{"formula": "CrGa2Sb2(010) surface", "sg": "Ibam", "case": "film 5.8 angstroms in thickness", "xc": "DFT-LDA", "remark": "doubtful", "work function [eV]": 4.60}
{"formula": "Ag2Al2SSe3", "sg": "C2", "xc": "DFT-LDA", "energy of formation [eV/atom]": -0.64}